Simulation summary

formula	case	method	remark	defect passivation energy, F2 molecule reference, mid-gap Fermi level of amorphous InGaZnO4 (negative = energy released) [eV]	passivation reaction energy (negative if exothermic) from 2 HF, releasing H2, Fermi level at mid-gap of amorphous InGaZnO4 [eV]
missing O atom with 2 F atoms added, near the boundary of amorphous Al2O3 on amorphous InGaZnO4	5.1 Å from interface 1 on the amorphous Al2O3 side	HISS	one site in one model; a nearby site is lower; a lower state of another sort isn't counted; a lower structure may be missing; not checked against measurements	-6.33	-0.25
O vacancy with 2 added F near the a-SiO2/a-InGaZnO4 interface (model 2)	0.4 Å from interface 1 on the amorphous SiO2 side	HSE06 hybrid DFT	one site in one model; includes a wider rearrangement of the stack; not checked against measurements	-7.40	-1.59